DFT results

Li2Rh [Fm-3m] / DFT-r2SCAN / density ρ: 4.10 g/cm3 / decomposition energy ΔE_d (compound minus competing phases): 653 meV/atom / energy of cohesion: 2.37 eV atom⁻¹ / Fermi-level density of states: 0.58 per eV per atom
Ni2Pd6Te [Immm] / DFT-r2SCAN / density ρ: 10.90 g/cm3 / energy of cohesion: 4.07 eV atom⁻¹ / Fermi-level density of states: 0.659 per eV per atom
BaY2WTe6 [P-1] / DFT-r2SCAN / density ρ: 5.75 g/cm3 / decomposition energy ΔE_d (compound minus competing phases): 128 meV/atom / energy of cohesion: 4.39 eV atom⁻¹ / Fermi-level density of states: 0.18 per eV per atom
NiMo2N3 [P6_3/mmc] / DFT-r2SCAN / density ρ: 8.39 g/cm3 / decomposition energy ΔE_d (compound minus competing phases): 64 meV/atom / energy of cohesion: 5.42 eV atom⁻¹ / Fermi-level density of states: 0.34 per eV per atom
IrMo3Te5 [P-1], no spin / r2SCAN+rVV10 / density ρ: 7.50 g/cm3 / energy of cohesion: 4.50 eV atom⁻¹
Al2Te2S [P2_1/c] / r2SCAN+rVV10 / density ρ: 3.68 g/cm3 / decomposition energy ΔE_d (compound minus competing phases): 41 meV/atom / energy of cohesion: 3.85 eV atom⁻¹
ZnAl2TaS6 [P1] / r2SCAN+rVV10 / density ρ: 4.45 g/cm3 / decomposition energy ΔE_d (compound minus competing phases): 26 meV/atom / energy of cohesion: 4.79 eV atom⁻¹ / Fermi-level density of states: 0.08 per eV per atom
Mg3N2 [C2/m] / DFT-r2SCAN / density ρ: 2.71 g/cm3 / energy of cohesion: 3.76 eV atom⁻¹; vs measured: Mg3N2 (Ia-3): cohesive energy = 442.96 kcal/mol (enthalpy of atomisation at 298.15 K); Mg3N2 (cubic, Ia-3): density = 2.71 g/cm³ (298 K)